When tris(tert-butoxy)(hydroxy)silane adsorbed on methylated a-SiO2 (SiOCH model) with 2.8 Si-CH3 and 1.4 OH per nm² (1.45 nm² slab cell, gas phase at 10 Pa) is calculated with transition-state theory on ωB97M-V//r2SCAN+rVV10 (remark: not checked against measurements; one patch of a glass that a learned potential made; the slab may have a lower form), the log10 of the equilibrium fractional coverage by the intact molecule at 250 °C, ignoring reactions is -5.7.
When a surface Ti atom (bonded to 7 Si, and to F and N of the adsorbate; 0.1 Å above the adsorbate-free surface's top heavy atom) beside reacted NF3 (split into N (on Si and Ti), F (on Si) and 2 × F (on Ti)) on bare C54-TiSi2(001) (coverage 0.64 per nm²) is calculated with r2SCAN ΔSCF on r2SCAN+rVV10 geometries (remark: its lab check passed, but had no case like this; the thin slab distorts; the surface is metastable, as it has a lower form; other products may be lower), the Ti 2p3/2 chemical shift referenced to the substrate's own Ti 2p3/2 line is 1.22 eV, the initial-state component of the Ti 2p3/2 binding energy shift with respect to the substrate line is 1.49 eV and the core-hole screening contribution to the Ti 2p3/2 BE shift relative to the substrate signal is -0.27 eV.
When the gas-phase ion-pair formation e⁻ + HfCl4(NMe3) → HfCl3(NMe3)⁺ + Cl⁻ + e⁻ is calculated with B2GP-PLYP-D3(BJ)//ωB97X-D3(BJ) (remark: not checked against measurements), the thermochemical reaction threshold ΔE(0 K) is 6.93 eV.
When a Ga atom (bonded to 4 O at 1.82 to 1.91 Å) in low-density amorphous InGaZnO4 (5.53 g/cm³) (defect-free quenched configuration #6) is calculated with LAK on r2SCAN geometries (remark: such values missed their lab check; a learned potential made the glass; the sign means little, as η is near 1), the ⁷¹Ga QCC (C_Q) is 17.8 MHz.
We ran r2SCAN+rVV10//rev-vdW-DF2 on Al(CH3CH(CH2)CH3)F2/RhAl(110) (Al/Rh-terminated) (remark: the same calculation in rev-vdW-DF2 missed its lab check) and found that its adsorbate binding energy (negative = attractive) is -2.28 eV and its formation energy relative to Al(s), CH4(g), HF(g) and H2(g) is -2.12 eV.
We ran PBEsol (partly with r2SCAN force constants) + T-matrix and Boltzmann transport on As substituting for Zn (AsZn) in wurtzite ZnO (P63mc) (charge state +3, free-carrier scattering neglected, defect concentration 1 × 10²⁰ cm⁻³, T = 300 K, RTA) (remark: the same calculation in r2SCAN missed its lab check on dopants that give free carriers; the defect's scattering is probably a little low) and found that its cut-off frequency below which phonon modes account for 50% of the lattice heat conduction is 1.5 THz and its phonon mean free path Λ corresponding to a normalized cumulative thermal conductivity of 50% is 170 nm.
We ran harmonic transition-state theory on rev-vdW-DF2 on surface decomposition of CH2C(C)N* to CH2CC* + N* on the Al termination of Al3Ta(110) (remark: this method missed its lab check on barriers) and found that its log₁₀ of the forward rate constant kf (s⁻¹) at 200 °C is -0.6, its log₁₀ of the forward rate constant kf (s⁻¹) at 300 °C is 2.0, its log₁₀ of the forward rate constant kf (s⁻¹) at 400 °C is 3.8 and its 300 °C reverse rate constant per site at unit coverages, log10(k/s⁻¹) is 5.0.
We ran PBEsol + transition-state theory with r2SCAN vibrations on Mo5Si3 (I4/mcm) (0.2 at.% excess Si) (remark: the same calculation in r2SCAN missed its lab check on diffusion in compounds; a lower path may exist) and found that its activation energy for net-transport (non-tracer) diffusion of Si in the basal plane at 300 °C is 5.19 eV, its lg(D⊥c/(cm²/s)) of Si, net-transport non-tracer diffusivity, T = 100 °C is -69.9, its lg(D⊥c/(cm²/s)) of Si, net-transport non-tracer diffusivity, T = 300 °C is -46.0 and its lg(D⊥c/(cm²/s)) of Si, net-transport non-tracer diffusivity, T = 400 °C is -39.2.
When Al-substituted rutile TiO2 (16-f.u. supercell, 2 Al_Ti, 1 oxygen vacancy) (most energetically favorable configuration examined, (110) film with +1% biaxial misfit strain, symmetry Cm, ideal rutile parent-cell axes a ≤ b, constant-strain monodomain response at 0 K) is calculated with DFT (PBEsol) (remark: the same calculation in r2SCAN+rVV10 missed its lab check; the rutile cell can't hold a distortion that may lower it; for one orientation of the dopants; the cell is polar, so this may be a frozen ferroelectric's response; r2SCAN+rVV10 missed a lab check of how strain shifts anatase's soft mode; undoped rutile TiO2 comes out much too soft), the induced OOP polarization at 1 MV/cm (dielectrically softer sense) is 6.22 μC/cm² and the energy stored per unit volume at a through-thickness field of 1 MV/cm of the softer polarity is 3.09 J/cm³.
We ran rev-vdW-DF2 on r2SCAN+rVV10 geometries on the reaction Si-N + NH3 → Si-NH2 + H-N of one molecule with one Si-N bond in Si3N4 in non-crystalline form (for cleavage of one 1.8 Å bond selected for a low transition-state energy, where the attacked Si has 4 N neighbors and the departing N has 3 Si neighbors, with angles of 114° and 115° to the bond at that N) (remark: the same calculation in r2SCAN+rVV10 missed its lab check on reaction energies; a learned potential made the glass; other bonds change too; the attacked bond doesn't fully break) and found that its E(product) − E(empty glass) − E(free molecule) is 0.53 eV.
We ran r2SCAN+rVV10 on dicobalt hexacarbonyl tert-butylacetylene adsorbed on bare RuAl(110) (molecular adsorption, coverage 1.00 nm⁻²) (remark: at best metastable, as a reacted form is lower in r2SCAN+rVV10) and found that its shortest bond from adsorbate Co to surface Ru is 2.63 Å, its shortest bond from adsorbate Co to surface Al is 2.57 Å, its shortest bond from adsorbate C to surface Ru is 1.97 Å, its shortest bond from adsorbate C to surface Al is 2.22 Å, its shortest bond from adsorbate O to surface Ru is 2.18 Å and its largest Co-C bond length change upon adsorption is 0.286 Å.
When the gas-phase reaction Zn(NMe2)(OH) → Zn(NMe2) + OH is calculated with ωB97M(2)//PBE0-D3(BJ) (remark: not checked against measurements), the BDE at 298 K is 424.7 kJ mol⁻¹.
We ran PBE0-D3(BJ)/SMD//B3LYP-D4 with no outer waters on the aqueous conversion of [Hf(CH4N2O)(OH)4(H2O)] (octahedral, singlet, ligand bound by 1 carbonyl O) to [Hf(CH4N2O)(OH)4(H2O)2] (pentagonal bipyramidal, singlet, ligand bound by 1 carbonyl O) (balanced by liquid water; ligand, in any protonation state: urea) (remark: not checked against measurements) and found that its standard ΔG at 25 °C is 42.0 kJ mol⁻¹.
We ran r2SCAN meta-GGA on oxygen vacancy near the a-Al2O3/a-InGaZn4O7 interface (0.4 Å into the amorphous Al2O3 from interface 2, total charge +1, reaction: H in the O vacancy → the vacancy + H on a nearby anion) (remark: one path at one site in one model; not checked against measurements) and found that its forward energy barrier is 1.32 eV, its reverse barrier is 0.63 eV and its ΔE = E_final − E_initial is 0.69 eV.
We ran ωB97X-D3(BJ) on gaseous GaMe(NEt2)⁺ (singlet, cation of: (diethylamido)(methyl)gallium) and found that its Hirshfeld charge on Ga is 0.71 e, its Hirshfeld (stockholder) charge of the coordinated methyl group is 0.06 e and its Hirshfeld fragment charge q(NEt2) is 0.23 e.
When a Me-amd overlayer on the mixed Al/Ni-terminated (110) face of NiAl (0.94 nm² cell, Me-amd: N,N'-dimethylacetamidinate) is calculated with optB88-vdW//rev-vdW-DF2 (remark: not checked against measurements), the adsorbate formation energy, averaged over all adsorbates at 1.1/nm², with respect to CH4(g), NH3(g) and H2(g) is 2.98 eV, the adsorbate formation energy, averaged over all adsorbates at 2.1/nm², with respect to CH4(g), NH3(g) and H2(g) is 2.95 eV, the adsorbate formation energy, averaged over all adsorbates at 3.2/nm², with respect to CH4(g), NH3(g) and H2(g) is 3.14 eV and the adsorbate formation energy, averaged over all adsorbates at 4.3/nm², with respect to CH4(g), NH3(g) and H2(g) is 3.58 eV.
When the reaction C2H4(g) → C2H4* (addition to dangling bonds; one C atom bonds to each site) at neighbouring atoms of two dimers in one row (bare Ge and bare Ge) on 2×1-reconstructed clean Si(001) (2.36 nm² slab cell) is calculated with r2SCAN+rVV10 (remark: a state with two lone dangling bonds may have a lower, spin-polarized form), the zero-point vibrational energy (ZPVE) correction to the reaction energy of the product relative to the separated reactants is 0.10 eV.
We ran r2SCAN+rVV10//rev-vdW-DF2 on the reaction Ti(CH3CH(CH3)O)2* → Ti(CH3CH(CH3)O)* + CH3CH(CH3)O* on Al-terminated γ-TiAl(110) (remark: this method puts whole depositions too far uphill; the energy of spin polarization is rev-vdW-DF2's; the slab's lower magnetic state isn't used) and found that its surface reaction energy ΔE, each adsorbate in its own cell is 0.90 eV.
We ran harmonic transition-state theory on optB88-vdW//rev-vdW-DF2 on the reaction MoO(NH2)(OH)* → MoO2(NH2)* + H* on Mo/N-terminated β-Mo2N(001) (remark: the same calculation in rev-vdW-DF2 missed its lab check on barriers) and found that its log₁₀ of the forward rate constant kf (s⁻¹) at 200 °C is 4.1, its log₁₀ of the forward rate constant kf (s⁻¹) at 300 °C is 5.6, its log₁₀ of the forward rate constant kf (s⁻¹) at 400 °C is 6.7 and its 300 °C reverse rate constant per site at unit coverages, log10(k/s⁻¹) is -1.2.
When the gas-phase reaction Pb(NMe2)4 → PbH(NMe2)3 + MeN=CH2 is calculated with PBE0-D3(BJ), the absolute wavenumber of the transition state's imaginary normal mode is 1856 cm-1, the TS C-H bond distance (cleaving bond) is 1.359 Å, the TS Pb-N bond distance (cleaving bond) is 3.935 Å and the TS Pb-H bond distance (bond being made) is 2.027 Å.
When In at the Cu(111)/TaN(0001) coincidence interface with Ta-terminated WC-type TaN (on the most open Cu position, 1 solute per 0.66 nm², 4:3 surface-cell ratio, 30° in-plane rotation, TaN under -0.6% and -0.6% strain) is calculated with r2SCAN meta-GGA (remark: not checked against measurements; an idealized interface, with no sites tried inside the TaN), the segregation energy relative to a substitutional site in bulk Cu (negative = favorable segregation) is 0.06 eV.
When the dissociation of gas-phase GaOF⁺ into GaF⁺ and O is calculated with ωB97M-V//ωB97X-D3(BJ) (remark: not checked against measurements), the dissociation energy at 0 K is 2.77 eV.
We ran ωB97M-V/SMD//B3LYP-D4 on the second intermediate in the aqueous cleavage of the Si-O bond of Si(OH)2-O in the ring Si(OH)2O(SiH2O)4 (a cluster model of SiO2) by HF with H3O⁺ (3 further explicit waters, etchant at 1 mol/L, its parts already together, associative path; at this point: adduct) and found that its Wiberg bond order between the central Si and the leaving O is 0.68, its intrinsic atomic orbital partial charge on the central silicon atom is 1.93 e, its IAO atomic charge on the departing O atom is -1.02 e and its Wiberg bond index of the newly formed Si–F bond is 0.52.
We ran HSE06 on r2SCAN geometries on an O atom (bonded to 3 In and 1 Zn; 3.28 Å from the defect) at an O vacancy (charge +2; the missing O was bonded to 2 In and 1 Zn; nearest metals In at 2.5 Å, In at 2.5 Å, Zn at 2.6 Å, Ga at 2.7 Å and Ga at 3.4 Å) in a-InGaZnO (In:Ga:Zn = 2:1:1) (remark: such values missed their lab check; a learned potential made the glass) and found that its ¹⁷O quadrupolar coupling constant C_Q is 2.23 MHz.
When adsorption system of CH3F on hydroxylated Al2O3(0001) (α phase), 15.3 bridging OH nm^-2 (molecular adsorption, coverage 0.73 nm⁻²) is calculated with RPBE-D3//r2SCAN+rVV10 (remark: not checked against measurements), the electronic adsorption energy ΔE_ads, exothermic negative is -0.32 eV.
When the gas-phase dissociation CuBr2⁺ → CuBr⁺ + Br is calculated with ωB97M-V//ωB97X-D3(BJ) (remark: not checked against measurements; the double hybrid and the other functionals disagree; a ground state's spin is unsure), the dissociation energy at 0 K is 1.45 eV.
When Co in hcp Ru at the symmetric tilt grain boundary with boundary plane (11-24) and rotation axis [1-100] (areal solute density 1/0.65 nm⁻²) is calculated with RPBE (remark: only its sign in r2SCAN was checked against measurements), the Rice-Wang change in cleavage work per impurity atom (negative when embrittling), impurity at its minimum-energy site on either cleaved surface is -0.34 eV.
When an isolated pair of neutral Ge and Bi atoms (lowest electronic state found, spin-unrestricted) is calculated with scalar-relativistic r2SCAN, the 2M_S at R = 1.4 Å is 1, the 2M_S at R = 1.5 Å is 1, the 2M_S at R = 1.6 Å is 1, the 2M_S at R = 1.8 Å is 1, the 2M_S at R = 2 Å is 1 and the 2M_S at R = 2.2 Å is 1.
When OH adsorbed on the (111) face of iridium with an existing adlayer of 1.9 EtCp/nm² (simulation cell of 1.61 nm² in the surface plane) is calculated with optB88-vdW//rev-vdW-DF2 (remark: the same calculation in rev-vdW-DF2 missed its lab check on clean surfaces; the clean surface's cell may differ in width), the change in E_ads with respect to the pristine surface (positive = less strongly bound) is -0.10 eV.
We ran r2SCAN meta-GGA on a P–F defect pair (PN–FN) in α-GaN (net charge +2 e) and found that its N Bader charge (one atom, 3.9 Å from the defect center) is -1.61 e, its mean Bader charge on 2 N atoms at 4.1 Å from the defect centre is -1.60 e and its mean Bader charge on 2 N atoms at 4.5 Å from the defect centre is -1.60 e.
When gaseous IrCl4⁻ (triplet, anion of: iridium tetrachloride) is calculated with ωB97X-D3(BJ), the center-to-ligand Ir-Cl separation is 2.272 Å, the narrowest Cl–Ir–Cl angle is 90 deg and the max. bond angle Cl-Ir-Cl is 180 deg.
When interstitial O in amorphous Ga-Zn oxide (Ga:Zn = 1:1) (at a site where it rests at charge 0 as a peroxide ion, with O bonded to Ga at 1.98 Å, Zn at 2.15 Å, and O bonded to Ga at 1.92 Å, Zn at 1.98 Å, Zn at 2.15 Å) is calculated with r2SCAN meta-GGA (remark: a learned potential made the glass; not checked against measurements, and a related check on crystals missed; one site in one model), the (0/2−) charge transition level above the VBM is 0.69 eV.